Simulation summary

Cm(CN$_{2}$)Cl in P2$_{1}$/m, No. 11
functional: r2SCAN
formation energy from the elements: -1.3 eV/atom

SnZnMg$_{6}$ in Amm2, No. 38
functional: r2SCAN
formation energy from the elements: 0.0 eV/atom

UEuSr$_{2}$O$_{6}$ in P2$_{1}$/c, No. 14
functional: r2SCAN
formation energy from the elements: -3.4 eV/atom

Zr3Ta in Cmcm
functional: r2SCAN
formation energy from the elements: 0.1 eV/atom

Zn$_{2}$Cu$_{2}$MgLa in P$\bar{3}$m1, No. 164
functional: r2SCAN
formation energy from the elements: -0.2 eV/atom

NaRbTeF$_{6}$ in P312, No. 149
functional: r2SCAN
formation energy from the elements: -2.6 eV/atom

AgCu$_{3}$Y$_{2}$ in P4mm, No. 99
functional: r2SCAN
formation energy from the elements: -0.2 eV/atom

Al$_{3}$Ga$_{2}$Ag$_{2}$ in P$\bar{1}$, No. 2
functional: r2SCAN
formation energy from the elements: 0.1 eV/atom

Zn$_{2}$AgCa$_{5}$ in I4/mcm, No. 140
functional: r2SCAN
formation energy from the elements: -0.2 eV/atom

Sr2ZnSbO6 in P21/c
functional: r2SCAN
formation energy from the elements: -2.2 eV/atom

Na2Cd2PoO6 in C2/m
functional: r2SCAN
formation energy from the elements: -1.3 eV/atom

CrIn$_{2}$F$_{6}$ in C2/m, No. 12
functional: r2SCAN+U+rVV10
formation energy from the elements: -2.6 eV/atom

Ti$_{4}$LiS$_{8}$ in C2/m, No. 12
functional: r2SCAN
formation energy from the elements: -1.6 eV/atom

TlNaAs$_{2}$O$_{6}$ in C2/c, No. 15
functional: r2SCAN
formation energy from the elements: -1.4 eV/atom

Cu$_{2}$Pt$_{4}$Rh$_{3}$ in C2/m, No. 12
functional: r2SCAN
formation energy from the elements: -0.1 eV/atom

Cu3InSe4 in I-42m
functional: r2SCAN
formation energy from the elements: -0.4 eV/atom

NiSrBaF$_{6}$ in P$\bar{3}$1c, No. 163
functional: r2SCAN+U
formation energy from the elements: -3.5 eV/atom

FrCeAuSe3 in Cmcm
functional: r2SCAN+rVV10
formation energy from the elements: -1.4 eV/atom

HfCdK$_{2}$Se$_{4}$ in P2/m, No. 10
functional: r2SCAN+rVV10
formation energy from the elements: -1.3 eV/atom

BaMgAl in I4/mmm
functional: r2SCAN
formation energy from the elements: -0.2 eV/atom

OsEu$_{2}$CaO$_{6}$ in P2$_{1}$/c, No. 14
functional: r2SCAN
formation energy from the elements: -2.6 eV/atom

L21 Rh$_{2}$MnHf
functional: r2SCAN
formation energy from the elements: -0.8 eV/atom

Cu$_{4}$PtCa in P$\bar{6}$m2, No. 187
functional: r2SCAN
formation energy from the elements: -0.3 eV/atom

SnPt$_{5}$ in Cmmm, No. 65
functional: r2SCAN
formation energy from the elements: -0.2 eV/atom

C10H18BF3NO3PS in P-1
functional: r2SCAN+rVV10
formation energy from the elements: -0.5 eV/atom

ZnMg$_{3}$S$_{4}$ in P$\bar{4}$3m, No. 215
functional: r2SCAN
formation energy from the elements: -1.5 eV/atom

Mg$_{6}$CuCaO$_{8}$ in P4/mmm, No. 123
functional: r2SCAN
formation energy from the elements: -2.6 eV/atom

V$_{7}$S$_{8}$ in P3$_{1}$21, No. 152
functional: r2SCAN
formation energy from the elements: -1.3 eV/atom

PtAuBi in F-43m
functional: r2SCAN
formation energy from the elements: -0.1 eV/atom

ZnCuCsTe$_{2}$ in Cmme, No. 67
functional: r2SCAN+rVV10
formation energy from the elements: -0.6 eV/atom

Au$_{4}$La$_{3}$Sr$_{3}$ in Amm2, No. 38
functional: r2SCAN
formation energy from the elements: -0.7 eV/atom

Cu$_{2}$Pt$_{8}$Rh$_{3}$ in P$\bar{1}$, No. 2
functional: r2SCAN
formation energy from the elements: 0.0 eV/atom